DFT results

r2SCAN gives Y6Ru2Cu (Immm, orthorhombic) a formation energy of -0.2 eV per atom.

r2SCAN+rVV10 predicts that Fr2N2Br (C2/m, monoclinic) has a formation energy of -0.9 eV per atom.

r2SCAN+U+rVV10 gives NiMnI4 (R-3m, rhombohedral) a formation energy of -0.6 eV per atom.

r2SCAN predicts that Li4RhF7 (F-43m) has a formation energy of -2.7 eV per atom.

r2SCAN gives Sc10Al3Sb3 (P-62m, hexagonal) a formation energy of -0.7 eV per atom.

r2SCAN predicts that Zr2PtAu (P21/m, monoclinic) has a formation energy of -0.9 eV per atom.

r2SCAN gives filled skutterudite BaFe4As12 a formation energy of -0.3 eV per atom.

r2SCAN predicts that ScCoCu (Imma, orthorhombic) has a formation energy of -0.2 eV per atom.

r2SCAN predicts that V5FeRu6 (Cmmm, orthorhombic) has a formation energy of -0.3 eV per atom.

r2SCAN gives Ti3CrGa2C2 (P3m1) a formation energy of -0.7 eV per atom.

r2SCAN gives YRh (Cmcm, orthorhombic) a formation energy of -0.8 eV per atom. As measured, YRh (Pm-3m) has a formation enthalpy of -152 kJ/mol (298 K, high temperature calorimetry).

r2SCAN+rVV10 gives C6H11NO3 (P21, monoclinic) a formation energy of -0.4 eV per atom.

r2SCAN predicts that La2NiRh4As3 (P-4m2, tetragonal) has a formation energy of -0.9 eV per atom.

r2SCAN gives Zr3Mn8Zn (P3m1, trigonal) a formation energy of -0.1 eV per atom.

r2SCAN+U predicts that CuRhAsO6 (Cc, monoclinic) has a formation energy of -1.0 eV per atom.

r2SCAN gives LiTe2F9 (P-1, triclinic) a formation energy of -2.4 eV per atom.

r2SCAN+rVV10 gives CdV2O2F8 (P-1, triclinic) a formation energy of -2.8 eV per atom.

r2SCAN+rVV10 predicts that K3AuI (P21/m, monoclinic) has a formation energy of -0.7 eV per atom.

r2SCAN predicts that NiRh6Ir2 (P-1, triclinic) has a formation energy of 0.0 eV per atom.

r2SCAN gives K2CrH5 (P4/mmm, tetragonal) a formation energy of -0.3 eV per atom.

r2SCAN predicts that MgZrRh4Zn2 (P4/mmm, tetragonal) has a formation energy of -0.7 eV per atom.

r2SCAN+rVV10 predicts that K2AgSnBr6 (I4/m, tetragonal) has a formation energy of -1.2 eV per atom.

r2SCAN+U predicts that NiMoO4 (P21/c, monoclinic) has a formation energy of -1.7 eV per atom. When NiMoO4 (C2/m) is measured, the formation enthalpy is -251.3 kcal/mol (298 K).

r2SCAN+rVV10 predicts that LaAuSe (P4/nmm, tetragonal) has a formation energy of -1.6 eV per atom.

r2SCAN+rVV10 predicts that BaPt(CN)4·4H2O (C2/c, monoclinic) has a formation energy of -0.7 eV per atom.

r2SCAN gives Y6CSe3S2 (C2/m, monoclinic) a formation energy of -1.9 eV per atom.

r2SCAN gives Y5Cu2Zn (I4/mcm, tetragonal) a formation energy of -0.2 eV per atom.

r2SCAN+U+rVV10 predicts that Mn3Ga2Cl8 (C2/m) has a formation energy of -1.3 eV per atom.

r2SCAN+rVV10 gives AgAu2PS4 (I222, orthorhombic) a formation energy of -0.1 eV per atom.

r2SCAN predicts that Ti3Bi (P21/m, monoclinic) has a formation energy of -0.2 eV per atom.

r2SCAN+rVV10 gives OsI2F2 (Cmmm) a formation energy of -1.0 eV per atom.

r2SCAN predicts that Y2ZrGe2 (P4/mbm) has a formation energy of -0.9 eV per atom.